Calculations on CuHfNiSn₄Zr (No. 25) (using the HfZrCuAgSn₄ cell parameters) with DFT-LDA yield a density of states N(E) averaged over approximately E_F ± 0.2 eV of 0.640 states/eV per atom.
With optPBE-vdW, we obtain for CoNi₃Pt₄ (No. 139) (remark: doubtful: it includes the strain energy of another functional's geometry) a formation energy of -0.1 eV/atom.